DFT results

According to r2SCAN on r2SCAN+rVV10 geometries, a surface Ti atom (bonded to 5 O, and to Br of the adsorbate; 1.6 Å below the adsorbate-free surface's top heavy atom; one of 4 alike) beside intact adsorbed HfBr4 on hydroxylated anatase TiO2(001), with 4.7 terminal OH per nm² (coverage 0.78 per nm²) (remark: the real surface's full reconstruction is left out; less sure, as electrons probably drifted into a level that the hole pulls down) has a Bader charge on Ti in the core-hole state, including the charge of the hole of 2.03 e.